Calculated properties

compound  system  theory  remark  calculated initial thin-slab band gap including surface states [eV]  calculated electronic gap of the thin slab model at the TS geometry, counting surface states [eV]
Si(100)(2×1) with two H atoms per dimer (one on each Si)  etch step (*Si)2(*SiH)SiF + HF(g) → (*Si)2SiF2 + *SiH2 (HF breaking the Si-Si dimer bond; doped with P; P in place of a subsurface Si, two bonds from the site), 1.18 nm² supercell  HSE06-D3(BJ)//r²SCAN+rVV10  a state is metallic, and so sensitive to the k-mesh; its electronic state is in doubt; its k-points omit Γ, so the gap may be too wide  0.00  0.00